At the r2SCAN+D3(BJ)-ATM level, K2YO6Cl (Fm-3m) shows a formation energy of -1.25 eV/atom.
At the r2SCAN-L level, the Nb-Mo compound NbMo (Cmmm) shows a density of states within about 0.2 eV of the Fermi level of 0.666 states/eV per atom, a mean Fermi velocity of 7.203 10⁵ m/s and an energy relative to the CsCl type structure of 47.22 meV/atom.